Computed values

1. ($\bar{1}$11) face of monoclinic-phase HfO$_{2}$ hydroxylated to 2.3 terminal and 2.3 bridging OH nm⁻² with 2.3 coadsorbed H$_{2}$O nm⁻², surface Hf atom (bonded to 6 O, and to O of the adsorbate; 1.9 Å below the adsorbate-free surface's top heavy atom) beside reacted acetylacetone (enol) (split into C5H7O2 (on Hf) and H (on O)), adsorption density 0.76 nm⁻²: r²SCAN+rVV10 (remark: other products may be lower) shortest Hf-O bond distance 2.00 Å, d$_{max}$(Hf–O) 2.37 Å, hafnium–oxygen bond distance to the adsorbate 2.13 Å